DFT results

Compound & Space group & System & Functional & Remark & Result \\
\hline
monoclinic ordered GaP₀.₃₇₅As₀.₆₂₅ & P2 & -2.25% [100] uniaxial strain & CHGNet 0.3.0 (machine-learned potential) & - & energy relative to the unstrained cell 1.121 meV/atom; uniaxial stress, positive in tension -0.715 GPa \\
NbWTe₄ & - & two-dimensional (2D) nanosheet, uniaxial strain of +3% in the sheet plane, transverse to the shortest primitive vector & PET-OMat-S (machine-learned potential) & - & energy relative to the unstrained cell 5.189 meV/atom; uniaxial stress, positive in tension 1.452 N/m \\
trigonal W₂Mo₂Se₅Te₃ & P3m1 & -1% [112̄0] uniaxial strain & rev-vdW-DF2 & - & energy relative to the unstrained cell 1.146 meV/atom; uniaxial stress, positive in tension -1.609 GPa \\
HfZr2TaO8 & P-4m2 & -3% biaxial strain in the (100) plane, other dimensions held & PET-OMAD-S (machine-learned potential) & - & energy relative to the unstrained cell 29.13 meV/atom; mean in-plane stress, positive in tension -15.27 GPa \\
rhombohedral Sc₂InHf₂N₅ & R3̄m & -2% [112̄0] uniaxial strain & MACE-MPA-0 (machine-learned potential) & - & energy relative to the unstrained cell 5.249 meV/atom; uniaxial stress, positive in tension -6.295 GPa \\
orthorhombic Ga₂Al₂SbPAs₂ & Aem2 & biaxial ε_∥ = -3%, (010) plane & DFT (PBEsol) & - & energy relative to the unstrained cell 19.93 meV/atom; mean in-plane stress, positive in tension -4.530 GPa \\
orthorhombic PdZnPb₈ & C222 & biaxial ε_∥ = +0.8%, (010) plane & DFT (PBEsol) & - & energy relative to the unstrained cell 0.700 meV/atom; mean in-plane stress, positive in tension 0.446 GPa \\
cubic Heusler Ni₂MnGa & - & biaxial ε_∥ = -0.5%, (001) plane & PET-OMat-S (machine-learned potential) & - & energy relative to the unstrained cell -0.139 meV/atom; mean in-plane stress, positive in tension 0.347 GPa \\
monoclinic HfSnS₃Se & Cm & biaxial ε_∥ = -2%, (001) plane & rev-vdW-DF2 & - & energy relative to the unstrained cell 6.067 meV/atom; mean in-plane stress, positive in tension -2.112 GPa \\
orthorhombic ordered W₀.₂₅Mo₀.₇₅S₂ & Imm2 & -2% [001] uniaxial strain & rev-vdW-DF2 & - & energy relative to the unstrained cell 5.079 meV/atom; uniaxial stress, positive in tension -4.472 GPa \\
wurtzite InP & P6₃mc & applied [112̄0]–[11̄00] shear of +2.25% & DFT (PBE) & - & energy relative to the unstrained cell 1.289 meV/atom; shear stress 0.700 GPa \\
rhombohedral Sb₂S₃ & R3̄m & biaxial ε_∥ = -1.5%, (0001) plane & PBE+D3(BJ) & - & energy relative to the unstrained cell 3.708 meV/atom; mean in-plane stress, positive in tension -1.696 GPa \\
rhombohedral ordered Sn₀.₂₅Si₀.₂₅Ge₀.₅ & R3m & +3% biaxial strain in (0001), no Poisson relaxation & GFN1-xTB (tight binding) & - & energy relative to the unstrained cell 19.28 meV/atom; mean in-plane stress, positive in tension 3.671 GPa \\
rutile-type SiO₂ & - & -1.2% [110] uniaxial strain & DFT (PBE) & - & energy relative to the unstrained cell 2.117 meV/atom; uniaxial stress, positive in tension -6.540 GPa \\
monoclinic AlGa₅P₆ & Cm & biaxial ε_∥ = -1%, (100) plane & DFT (PBE) & - & energy relative to the unstrained cell 2.607 meV/atom; mean in-plane stress, positive in tension -1.894 GPa \\
rhombohedral ordered CoGe₀.₂₅Si₀.₇₅ & R3 & -2% [11̄00] uniaxial strain & GFN1-xTB (tight binding) & - & energy relative to the unstrained cell 2.941 meV/atom; uniaxial stress, positive in tension -4.091 GPa \\
thortveitite-type Mg₂As₂O₇ & - & biaxial ε_∥ = -3%, (010) plane & DFT (PBE) & - & energy relative to the unstrained cell 11.33 meV/atom; mean in-plane stress, positive in tension -4.899 GPa \\
orthorhombic Pb₂ZrTiO₆ & Pmm2 & biaxial ε_∥ = +1%, (010) plane & MACE-MPA-0 (machine-learned potential) & doubtful: it relaxed to a cell whose proportions differ from the given one's by over 8% & energy relative to the unstrained cell 1.041 meV/atom; mean in-plane stress, positive in tension 1.101 GPa \\
monoclinic TiGe₂O₆ & C2 & -3% [001] uniaxial strain & PET-MAD-S 1.6 (machine-learned potential) & - & energy relative to the unstrained cell 2.300 meV/atom; uniaxial stress, positive in tension -1.643 GPa \\
hexagonal Ba₅Bi₃ & P6₃/mcm & +2% [11̄00] uniaxial strain & PET-OMat-S (machine-learned potential) & - & energy relative to the unstrained cell 2.278 meV/atom; uniaxial stress, positive in tension 0.780 GPa \\
hexagonal ordered Sn₁.₅Ge₀.₅C & P6₃mc & biaxial ε_∥ = +1.5%, (112̄0) plane & DFT (PBEsol) & doubtful & energy relative to the unstrained cell 4.370 meV/atom \\
rhombohedral ZnSe & R3m & +1.5% biaxial strain in (0001), no Poisson relaxation & Stillinger-Weber (force field) & - & energy relative to the unstrained cell 4.755 meV/atom; mean in-plane stress, positive in tension 2.224 GPa \\
MgCu4Sn & F-43m & +0.75% uniaxial strain along [110] & PET-OMAD-S (machine-learned potential) & - & energy relative to the unstrained cell 0.344 meV/atom; uniaxial stress, positive in tension 1.027 GPa \\
trigonal Cd₂HgTe₃ & P3m1 & applied [11̄00]–[112̄0] shear of +0.75% & MACE-MPA-0 (machine-learned potential) & - & energy relative to the unstrained cell 0.097 meV/atom; shear stress 0.112 GPa \\
orthorhombic Ga₅AlAs₆ & C222 & biaxial ε_∥ = +1%, (001) plane & DFT (PBE) & - & energy relative to the unstrained cell 1.509 meV/atom; mean in-plane stress, positive in tension 1.023 GPa \\
WMoS2Se2 & P-6m2 & -4.5% biaxial strain in the (0001) plane, other dimensions held & PET-OMAD-S+D3(BJ) (machine-learned potential) & - & energy relative to the unstrained cell 71.45 meV/atom; mean in-plane stress, positive in tension -15.70 GPa \\
Cd2AsI & P3m1 & +1.5% shear strain between [0001] and [1-100] & revPBE+D3 & - & energy relative to the unstrained cell 0.023 meV/atom; shear stress 0.006 GPa \\
tetragonal Co₃Pt₂Cu₃ & P4̄m2 & uniaxial strain ∥ [001]: +2.25%, transverse dimensions constant & DFT (PBEsol) & doubtful & energy relative to the unstrained cell 5.034 meV/atom \\
CuAu-ordered Al₀.₅Ga₀.₅N & - & biaxial ε_∥ = +2%, (001) plane & DFT (PBEsol) & - & energy relative to the unstrained cell 6.844 meV/atom; mean in-plane stress, positive in tension 4.884 GPa \\
monoclinic CuGaW₂O₈ & P2 & applied [001]–[010] shear of +0.75% & RPBE & - & energy relative to the unstrained cell 0.121 meV/atom; shear stress 0.446 GPa \\
GeSe & - & two-dimensional (2D) nanosheet, +3% uniaxial strain along the shortest lattice vector & DFT (PBEsol) & - & energy relative to the unstrained cell 4.624 meV/atom; uniaxial stress, positive in tension 1.244 N/m \\
orthorhombic TiSiO₄ & Cmmm & uniaxial strain ∥ [001]: +2%, transverse dimensions constant & DFT (PBE) & - & energy relative to the unstrained cell 5.808 meV/atom; uniaxial stress, positive in tension 10.24 GPa \\